At the r2SCAN+rVV10 level, Na3La2UTe6 in C2/m shows an average Bader volume of Na of 10.3 Å3, an average Bader volume of La of 23.5 Å3, an average Bader volume of U of 24.6 Å3 and an average Bader volume of Te of 50.4 Å3.
According to r²SCAN, orthorhombic SrPdPtIn5 in Imm2 has an absolute value of the nuclear quadrupole coupling constant of palladium of 26.1 MHz and a highest Pd NQR frequency of 7.50 MHz.
At the r²SCAN level, AgCo5S8 in F-43m shows a volume-specific absorption cross-section σ_abs/V of a small sphere in H₂O (400–700 nm) of 15 μm²/μm³ and a volume-specific absorption cross-section σ_abs/V of a small sphere in H₂O (700–1350 nm) of 6.0 μm²/μm³.
According to r²SCAN, La2Pt2Ge in Immm has a ⟨q_Bader⟩(La) of 1.49 e, a ⟨q_Bader⟩(Pt) of -1.18 e and a ⟨q_Bader⟩(Ge) of -0.62 e.
According to r2SCAN+rVV10, monoclinic ordered Cd0.5Zn0.5Te0.75Se0.25 in C2 has a stiffness coefficient c44 of 26.2 GPa, a stiffness coefficient c55 of 16.8 GPa, a stiffness coefficient c66 of 26.8 GPa, a stiffness coefficient c15 of -7.9 GPa, a stiffness coefficient c25 of 0.2 GPa and a stiffness coefficient c35 of 6.8 GPa.
At the r²SCAN level, cubic ScTiCo4 in F-43m shows a NN Co–Co separation of 2.40 Å, a Sc–Co nearest-neighbor distance of 2.82 Å and a Ti–Co nearest-neighbor distance of 2.82 Å.
At the r²SCAN level, HfNb11 in Cmmm shows a stiffness coefficient c11 of 200 GPa, a stiffness coefficient c12 of 164 GPa, a stiffness coefficient c13 of 134 GPa, a stiffness coefficient c22 of 209 GPa, a stiffness coefficient c23 of 122 GPa and a stiffness coefficient c33 of 237 GPa.
According to r2SCAN+rVV10, monoclinic Na4PbGe2Te6 in C2 has a CBM effective mass of 0.51 m_e.
At the r²SCAN level, trigonal CaPdIO6 in P-31c shows a ⟨q_Bader⟩(Ca) of 1.69 e, a ⟨q_Bader⟩(Pd) of 1.32 e, a ⟨q_Bader⟩(I) of 3.59 e and a ⟨q_Bader⟩(O) of -1.10 e.
According to r²SCAN, monoclinic Ac3PtO6 in P2/m has an effective electron mass at 5° to the c direction of 3.9 m_e, an electron effective mass along the b axis of 6.7 m_e and an effective mass of conduction electrons along a direction inclined 5° to the reciprocal lattice vector a* of 16 m_e.
At the r²SCAN level, Cu3RhO6 in R3 shows a ⟨q_Bader⟩(Cu) of 1.39 e, a ⟨q_Bader⟩(Rh) of 1.59 e and a ⟨q_Bader⟩(O) of -0.96 e.
At the r²SCAN level, orthorhombic La4O4SeS2 in Amm2 shows a La 5d electron count per atom (filled states) of 1.3, an occupied La 5d band center relative to the valence band maximum of -2.72 eV, a La 4f electron count per atom (filled states) of 0.2, an occupied La 4f band center relative to the valence band maximum of -1.93 eV, an O 2p electron count per atom (filled states) of 4.7 and an occupied O 2p band center relative to the valence band maximum of -2.50 eV.
At the r²SCAN level, monoclinic Zr3TiN in C2/m shows a ΔH_f of -0.78 eV atom⁻¹.
At the r2SCAN+U level, monoclinic CuHgZnF6 in C2/c shows a Cu–F nearest-neighbor distance of 1.92 Å, a Zn–F nearest-neighbor distance of 2.01 Å and a Hg–F nearest-neighbor distance of 2.16 Å.
According to r²SCAN, tetragonal MnCoAl2 in P4/mmm has a Co–Al nearest-neighbor distance of 2.54 Å and a Mn–Al nearest-neighbor distance of 2.54 Å.
At the r2SCAN+rVV10 level, C16H16Cl2N2O3 in P-1 shows a C–Cl nearest-neighbor distance of 1.74 Å.